Crystal	Symmetry	Method	Result
tetragonal Mg₂Cu₂In	P4/mbm, no. 127	r2SCAN meta-GGA	average Bader volume per Mg atom 6.2 Å3; average Bader volume per Cu atom 23.0 Å3; average Bader volume per In atom 27.4 Å3
C14H14BrFO	P1	r²SCAN+rVV10 shifted to the HSE06 gap	static index of refraction (electronic only) 1.77; high-frequency dielectric constant ε_∞ 3.12; real part of the complex refractive index at 589 nm 1.81; long-wavelength Δn 0.328; birefringence Δn at 589 nm 0.390; Abbe value 21
monoclinic Li₂Y₂PaS₆	C2/m, no. 12	HSE06 hybrid DFT	calculated band-gap energy 1.74 eV
monoclinic Y₂OS₂	P2₁/c, no. 14	r2SCAN meta-GGA	∂E_g/∂p -14.6 meV/GPa; calculated ∂E_g/∂(ln V) 1.39 eV; calculated change in the smallest direct energy gap per unit volumetric strain 1.85 eV; bulk modulus 95.2 GPa
cubic Cu₃In₇	Im-3m, no. 229	r2SCAN meta-GGA	formation energy from the elements 0.00 eV/atom
NiAlCrO4	P41	r²SCAN+U	average Ni Bader charge 1.33 e; average Al Bader charge 2.58 e; average Cr Bader charge 1.85 e; average O Bader charge -1.44 e
monoclinic Cu₂TiF₈	C2/m, no. 12	r²SCAN+U	maximum sphere-projected spin moment 0.81 μB
triclinic C₁₃H₁₃ClN₄O	P-1, no. 2	r²SCAN+rVV10	n(N 2p) per atom summed over filled states 3.6; centre of gravity of the occupied N 2p states with respect to the top of the valence band -4.57 eV; n(Cl 3p) per atom summed over filled states 5.0; centre of gravity of the occupied Cl 3p states with respect to the top of the valence band -3.66 eV
triclinic AgBrCl₆	P-1, no. 2	r²SCAN+rVV10	n(Ag 4d) per atom summed over filled states 9.8; centre of gravity of the occupied Ag 4d states with respect to the top of the valence band -2.24 eV; n(Br 4p) per atom summed over filled states 4.3; n(Cl 3p) per atom summed over filled states 5.2; centre of gravity of the occupied Cl 3p states with respect to the top of the valence band -2.46 eV
tetragonal NbMn₂Ga₅	I4/mmm, no. 139	r2SCAN meta-GGA	ħω_p 3.44 eV; RMS Fermi velocity 4.00 ×10⁵ m/s; λ × ρ_0 17.9 ×10⁻¹⁶ Ω m²; minimum unscreened plasma frequency 3.07 eV; maximum plasma energy ħω_p 3.61 eV; resistivity–mean free path product along the best axis 16.3 ×10⁻¹⁶ Ω m²
orthorhombic LaScO₂Se	Cmcm, no. 63	r2SCAN meta-GGA	conduction-band effective mass 1.30 m_e
monoclinic K₃Eu(PO₄)₂	P2₁/m, no. 11	HSE06 hybrid DFT	calculated band-gap energy 2.83 eV
monoclinic Na₃NpSn₂Te₆	C2/m, no. 12	r²SCAN+rVV10	DOS at E_F with SOC 0.33 per eV per atom
orthorhombic Ba₃Ga₅	Cmcm, no. 63	r2SCAN meta-GGA	n(Ba 5p) per atom summed over filled states 5.9; mean energy of the filled barium 5p states measured from the Fermi level -13.89 eV; n(Ga 4s) per atom summed over filled states 1.3; mean energy of the filled gallium 4s states measured from the Fermi level -5.86 eV; n(Ga 4p) per atom summed over filled states 2.5; mean energy of the filled gallium 4p states measured from the Fermi level -2.11 eV
triclinic C₈H₈N₈S₂Zn	P-1, no. 2	r²SCAN+rVV10 shifted to the HSE06 gap	static index of refraction (electronic only) 1.78; high-frequency dielectric constant ε_∞ 3.15; real part of the complex refractive index at 589 nm 1.81; long-wavelength Δn 0.164; birefringence Δn at 589 nm 0.186; Abbe value 29
rhombohedral BaTi₄S₈	R-3m, no. 166	r2SCAN meta-GGA	Ba-site V_zz -11.8 ×10²¹ V/m²; electric field gradient asymmetry η at the barium nucleus 0.00; magnitude of e²qQ/h at the Ba site 67.3 MHz; highest nuclear quadrupole resonance frequency of barium 33.6 MHz
orthorhombic BaZn₂Si₂O₇	Cmcm, no. 63	r²SCAN + spin-orbit coupling	hole-band spin splitting 0.00 meV; valence-band spin-splitting strength α_v 0.00 eV Å; conduction-electron spin splitting 0.00 meV; spin-splitting strength α in the conduction band 0.00 eV Å
Gd2W4O15	P21/c	r2SCAN meta-GGA	bulk modulus B_0 48 GPa
monoclinic B₃S₃Br₃	P2₁/c, no. 14	r²SCAN+rVV10 shifted to the HSE06 gap	RI at 589 nm (along b) 1.80; index of refraction at 11° to the a-axis for a wavelength of 589 nm 2.06; 589 nm refractive index for polarization 15° off the c-axis 2.13
orthorhombic Sr₂Pd₂ZnGa	Ibam, no. 72	r2SCAN meta-GGA	σ_abs/V for a small spherical nanoparticle in water at λ = 400–700 nm 31 μm²/μm³; σ_abs/V for a small spherical nanoparticle in water at λ = 700–1350 nm 4.4 μm²/μm³
Na3CoH6	Pnma	r²SCAN shifted to the HSE06 gap	direct absorption edge (α = 1 μm⁻¹) 4.68 eV; calculated blueshift of the absorption onset from the bandgap 0.21 eV; direct absorption edge (α = 10 μm⁻¹) 6.30 eV; direct absorption coefficient at 589 nm 0.00 per μm; ideal solar cell efficiency for a 0.5 μm thick absorber with direct absorption only 0.0 %
Mn2HfSnO6	R3	r²SCAN+U	density-of-states mass of conduction electrons 0.23 m_e; 300 K effective density of conduction-band states N_C 2.7e+18 cm^-3; energy separation to the next conduction band of the same spin 1.89 eV; energy offset to the CBM of the other spin channel 0.17 eV; hole mass 6.2 m_e; density-of-states mass m_d* for holes 6.7 m_e
orthorhombic V₁₂RhGe₃	Pmmm, no. 47	r2SCAN meta-GGA	DOS at E_F 0.99 per eV per atom
triclinic C₄H₁₁NO₆P₂	P-1, no. 2	r²SCAN+rVV10	n(C 2p) per atom summed over filled states 3.0; centre of gravity of the occupied C 2p states with respect to the top of the valence band -3.85 eV; n(H 1s) per atom summed over filled states 0.6; centre of gravity of the occupied H 1s states with respect to the top of the valence band -5.30 eV; n(P 3p) per atom summed over filled states 1.3; centre of gravity of the occupied P 3p states with respect to the top of the valence band -5.26 eV
triclinic Hg₂Mo₂O₇	P-1, no. 2	r2SCAN meta-GGA	splitting of the top two valence bands 0.06 eV
tetragonal Ba₃Ir₄Ge₁₆	I4/mmm, no. 139	r2SCAN meta-GGA	DOS at E_F 0.48 per eV per atom
AgPSe2	P212121	r²SCAN+rVV10	hole mass parallel to the c-axis 0.35 m_e; effective hole mass parallel to b 0.77 m_e; m*_h,a 1.6 m_e
Ca3Pd2Zn2As4	P-3m1	r2SCAN meta-GGA	resistivity × MFP, worst axis 515 ×10⁻¹⁶ Ω m²
AlZr4N2S	P-6m2	r2SCAN meta-GGA	Al-site V_zz -5.03 ×10²¹ V/m²; electric field gradient asymmetry η at the aluminum nucleus 0.00; magnitude of e²qQ/h at the Al site 17.8 MHz; highest nuclear quadrupole resonance frequency of aluminum 5.35 MHz; N-site V_zz 0.08 ×10²¹ V/m²; electric field gradient asymmetry η at the nitrogen nucleus 0.00
orthorhombic ZrNb₅	Cmmm, no. 65	r2SCAN meta-GGA	DOS at E_F 1.52 per eV per atom
Ca2Ir2In	C2/c	r2SCAN meta-GGA	interband contribution to ε_2 at 3 eV 14; interband contribution to ε_2 at 5 eV 4.9
orthorhombic AgVO₃·H₂O	Pnma, no. 62	r²SCAN+rVV10 shifted to the HSE06 gap	direct absorption edge (α = 1 μm⁻¹) 3.42 eV; calculated blueshift of the absorption onset from the bandgap 0.09 eV; direct absorption edge (α = 10 μm⁻¹) 3.43 eV; direct absorption coefficient at 589 nm 0.00 per μm; ideal solar cell efficiency for a 0.5 μm thick absorber with direct absorption only 1.5 %